- fluorine interstitial (F_i) in a-InGaZnO$_{4}$ quenched at a rate of 270 K/ps, site where it relaxes to a fluoride ion in charge state -1, F coordinated to two Ga atoms at 1.97 and 2.03 Å, E$_{F}$ at the CBM, relative to ½F$_{2}$: r²SCAN (remark: a learned potential made the glass; not checked against measurements; one site in one model) formation energy (charge -1) -3.53 eV
- O_i in a-In-Ga-Zn-O (In:Ga:Zn = 2:3:1), at a site where it rests at charge 0 as a peroxide ion, with O bonded to Ga at 1.94 Å, In at 2.25 Å, Ga at 2.29 Å, and O bonded to In at 2.21 Å, In at 2.35 Å, Fermi level at the conduction band minimum, against ½O2: HSE06 (relaxed in HSE06) (remark: a learned potential made the glass; not checked against measurements, and a related check on crystals missed; one site in one model; a lower form of another sort isn't counted) formation energy (charge -1) 0.65 eV
- CH$_{2}$C(O)CHCHCHCH adsorbed on the Rh(111) surface: RPBE//rev-vdW-DF2 (remark: the same calculation in rev-vdW-DF2 missed its lab check) formation energy (against CH4(g), H2O(g) and H2(g)) 7.81 eV
- acac adsorbed on Sc/Si-terminated ScSi(010) (axes c < a < b), acac: acetylacetonate: RPBE//rev-vdW-DF2 (remark: the same calculation in rev-vdW-DF2 missed its lab check; the program warned about an electronic state) formation energy (against CH4(g), H2O(g) and H2(g)) 4.29 eV
- cyclo[CH(SiCl2)CHCHCHCH] adsorbed on Si-terminated NiSi2(111): rev-vdW-DF2 (remark: this method missed its lab check) formation energy (against HCl(g), SiH4(g), CH4(g) and H2(g)) 2.54 eV
- F on O's site in amorphous In-Ga-Zn oxide (In:Ga:Zn = 2:1:1), at an O site originally bonded to Ga at 1.86 Å, Ga at 1.88 Å, Zn at 2.10 Å, In at 2.14 Å, Fermi level at the conduction band minimum, against ½F2 and ½O2: HSE06 (relaxed in HSE06) (remark: a learned potential made the glass; not checked against measurements; one site in one model; includes a lasting rearrangement of the glass) formation energy (charge -1) 2.84 eV
- NHN adsorbed on Pt(111): optB88-vdW//rev-vdW-DF2 (remark: the same calculation in rev-vdW-DF2 missed its lab check) formation energy (against NH3(g) and H2(g)) 1.85 eV
- an O vacancy near the interface of amorphous ZrO2 on amorphous Al2O3, 1.7 Å into the amorphous ZrO2 from interface 2, at a site bonded to 1 Al + 2 Zr, Fermi level at the VBM of amorphous ZrO2, against O2 molecules: r²SCAN (remark: one site in one model; not checked against measurements) formation energy (charge 0) 6.95 eV
- ZrB2 (P6/mmm), neutral Zr vacancy, rich limits set by the pure elements or spontaneous vacancies, ignoring other compounds: r²SCAN (remark: not checked against measurements; may not be converged with the cell's size) formation energy (Zr-rich) 5.22 eV, formation energy (B-rich) 2.02 eV
- CH$_{3}$C(N)NCO adsorbed on the Cu(111) surface: optB88-vdW//rev-vdW-DF2 (remark: the same calculation in rev-vdW-DF2 missed its lab check) formation energy (against CH4(g), NH3(g), H2O(g) and H2(g)) 5.00 eV
- Ti(NH)Br2 adsorbed on N/Ti-terminated TiN(100): rev-vdW-DF2 (remark: this method missed its lab check) formation energy (against Ti(s), HBr(g), NH3(g) and H2(g)) -5.20 eV
- Sc(MeCp) adsorbed on Al/Sc-terminated Al3Sc(111): optB88-vdW//rev-vdW-DF2 (remark: the same calculation in rev-vdW-DF2 missed its lab check) formation energy (against Sc(s), CH4(g) and H2(g)) 3.92 eV